DFT results

## Al-site Ru at the commensurate RuAl(110)/TiN(111) heterointerface, N-terminated on the TiN side, one antisite atom per 1.64 nm², 13:21 coincidence of surface cells, 11.3° rotation, TiN strained by 1.7% and -1.2%
PBEsol results
remark: not checked against measurements; an idealized interface, with no sites tried inside the TiN
impurity segregation energy at the most favourable site with respect to a substitutional lattice site in bulk RuAl (negative = exothermic): -0.18 eV

## reaction MoO2I2(g) + CH3OH(g) → Mo(s) + HCHO(g) + O2(g) + 2 HI(g)
rev-vdW-DF2 results
remark: this method missed its lab check, putting depositions too far uphill
reaction energy without zero-point or thermal corrections: 6.59 eV
reaction Gibbs energy at 200 °C with all gaseous species at partial pressures of 1 bar: 5.02 eV
reaction Gibbs energy at 300 °C with all gaseous species at partial pressures of 1 bar: 4.76 eV
reaction Gibbs energy at 400 °C with all gaseous species at partial pressures of 1 bar: 4.51 eV

## orthorhombic V₃CAs [Cmcm], r2SCAN-relaxed structure, a < c < b
r2SCAN + Boltzmann transport with a constant relaxation time results
remark: this method missed its lab check on Hall coefficients for a constant mean free path
ordinary RH at 295 K (H ∥ a, low-field limit, negative if electron-like): -2.46 ×10⁻¹⁰ m³/C
ordinary Hall coefficient for B ∥ b and ωcτ ≪ 1 at 295 K (RH < 0 for electrons): -0.522 ×10⁻¹⁰ m³/C
initial slope dρ_H/dB of the ordinary Hall resistivity at 295 K for B ∥ c (negative if electron-like): -3.13 ×10⁻¹⁰ m³/C
orientationally averaged weak-field ordinary Hall coefficient at 295 K: -2.04 ×10⁻¹⁰ m³/C

## cubic Rh [Fm3̄m], (111)[112̄] shear loading, all other σij = 0
RPBE results
Cauchy shear stress τ under 15.2% shear deformation: 11.2 GPa
Cauchy shear stress τ under 17.5% shear deformation: 11.0 GPa
Cauchy shear stress τ under 21% shear deformation: 9.27 GPa